{"formula": "orthorhombic Pd2GeSi(100) surface", "sg": "Pmn21", "case": "thickness t = 5.2 Å", "xc": "LDA", "remark": "doubtful: it includes the strain energy of another functional's geometry", "surface energy [J m-2]": 1.40}